Calculated properties

When the band of the antisymmetric C-H stretch of CH3 bonded to N (the 3rd highest in wavenumber of 3 such; one mode per cell) at the reacting site before the step O-H* + (O)2Hf(NEtMe)2* → (O)3Hf(NEtMe)* + HNEtMe (earlier: Hf(NEtMe)4 binds at O-H and loses NEtMe as HNEtMe, then the grafted group loses NEtMe as HNEtMe to another O-H) on amorphous SiO2 with 4.1 OH per nm² (1.5 nm² cell) is calculated with PBEsol (remark: one small patch, and a learned potential made the glass), the mean length of the stretching bonds is 1.111 Å.